Calculated properties

Formula  Space group  Method  Remark  Result
C₅SiN₈  I4̄  PET-OMat-S (machine-learned potential)  -  bulk modulus B 174 GPa
VSiC₂  P3m1  RPBE  doubtful: it includes the strain energy of another functional's geometry  ΔEf 0.00 eV per atom
HfMgCu₂S₄  P3̄m1  PBEsol  -  calculated density 4.747 g/cm3; average nearest-neighbor distance ⟨dNN⟩ 2.206 Å; cell length a 3.614 Å; c-axis length 14.16 Å; mean radius of the first coordination shell around the sulfur site 2.371 Å
YScN₂  P4/mmm  LDA  -  stiffness matrix element C44 145.2 GPa; Poisson's ratio (Voigt–Reuss–Hill average) 0.199; longitudinal acoustic velocity (polycrystalline average) 8.584 km/s; transverse acoustic velocity vT in polycrystalline form 5.264 km/s; ΘD (elastic) 743.7 K